At the hybrid DFT (HSE06) level, Hf<sub>3</sub>ZrIn<sub>2</sub> (P-3m1) shows a formation energy of -0.19 eV per atom.
According to DFT-LDA, BaBi (P-6m2) (remark: doubtful: it includes the strain energy of another functional's geometry) has a formation energy of -0.87 eV per atom.
At the hybrid DFT (HSE06) level, AlP (P42/mnm) (remark: doubtful: it includes the strain energy of another functional's geometry) shows a formation energy of -0.66 eV per atom. In the lab, AlP (F-43m) shows a formation enthalpy of -166.5 kJ/mol (single crystal, 298 K).
According to DFT-LDA, Al<sub>4</sub>Ga<sub>2</sub>Sb<sub>5</sub>As (R3) has a formation energy of -0.19 eV per atom.